Simulation summary

The reaction O-AlH2(NMe3)* + H2O → O-AlH(OH)(NMe3)* + H2 (co-reactant's ligand exchange; following O-H* + AlH3(NMe3) → O-AlH2(NMe3)* + H2; the grafted Al is bonded to one O of the surface) on α-cristobalite SiO2(101) with 4.9 single silanols per nm² (1.63 nm² cell) was studied in r²SCAN+rVV10, where its slab HOMO energy vs. vacuum before reaction equals -6.73 eV, its E_LUMO − E_vac of the slab before reaction equals -0.96 eV and its out-of-plane dipole moment change per cell from the starting surface to the transition state (outward positive) equals -0.12 e Å.

Within r²SCAN+rVV10, the reaction N-H* + SiH3Me → N-SiH2Me* + H2 (first ligand exchange) on NH2/NH-terminated β-Si3N4(0001) (6.0 and 6.0 nm⁻², respectively) (1.50 nm² cell) is found to have a vacuum-referenced highest occupied level of the reacted slab once any volatile product has desorbed of -4.45 eV, an energy of the slab's lowest unoccupied state relative to the vacuum level after reaction and removal of any gas-phase product of -0.59 eV and a post-step minus pre-step surface dipole moment per cell (outward positive, any released gas excluded) of -0.17 e Å.